compound & system & functional & remark & aluminum-27 A-tensor principal value closest to zero [MHz] & intermediate-magnitude principal value of the ²⁷Al hyperfine tensor [MHz] & largest-magnitude principal component of A(²⁷Al) [MHz] \\
\hline
wurtzite AlN & substitutional Cr impurity at the Al site, charge 0, spin 3/2, about Cs symmetry, nucleus: Al with 4 N at 1.88 to 1.90 Å, 3.13 Å from the atom with the most spin, mean of 2 alike & HSE06 hybrid DFT & the isotropic part lacks core polarization & 7.80 & 8.10 & 10.3 \\